Simulation summary

According to r2SCAN+U, Ca$_{4}$Fe$_{14}$O$_{25}$ (space group R32) has a net magnetization of 0.47 μ_B/atom.

According to r2SCAN, MgAl2O4 (space group P4122) has a net magnetization of 0.00 μ_B/atom.

According to r2SCAN+rVV10, CsKAl6O4N4 (space group I-42d) has a net magnetization of 0.00 μ_B/atom.

At the r2SCAN+rVV10 level, Na$_{3}$SbO$_{4}$ (space group P2/c) shows a net magnetization of 0.00 μ_B/atom.

At the r2SCAN level, Fe3InN (space group Pm-3m) shows a net magnetization of 0.00 μ_B/atom.

According to r2SCAN, Mo$_{2}$B (space group P6$_{3}$/mmc) has a net magnetization of 0.00 μ_B/atom.

According to r2SCAN, CaTi36Si17N18 (space group P-6m2) has a net magnetization of 0.00 μ_B/atom.

At the r2SCAN level, Ti$_{2}$O (space group Fd-3m) (remark: the magnetic order is undecided) shows a net magnetization of 0.00 μ_B/atom.

According to r2SCAN+rVV10, MgSc$_{4}$In$_{5}$Te$_{10}$ (space group C2/m) has a net magnetization of 0.00 μ_B/atom.

At the r2SCAN level, Ca$_{15}$Ru(O$_{2}$)$_{16}$ (space group I4/mmm) (remark: the magnetic order is undecided) shows a net magnetization of 0.08 μ_B/atom.

According to r2SCAN+rVV10, Ag$_{2}$PbAl$_{2}$Sn$_{3}$S$_{8}$ (space group P2$_{1}$/c) has a net magnetization of 0.00 μ_B/atom.

At the r2SCAN level, Y$_{2}$Ni$_{9}$B (space group P6/mmm) (remark: the magnetic order is undecided) shows a net magnetization of 0.00 μ_B/atom.

At the PBEsol level, VPtB$_{3}$ (space group Cmcm) shows a net magnetization of 0.00 μ_B/atom.

According to r2SCAN+rVV10, Li$_{4}$Sn (space group I4/m) has a net magnetization of 0.00 μ_B/atom.

At the r2SCAN level, ZnWN$_{2}$ (space group P6$_{3}$mc) shows a net magnetization of 0.00 μ_B/atom.

According to r2SCAN, TaMoO$_{4}$ (space group Cmmm) has a net magnetization of 0.00 μ_B/atom.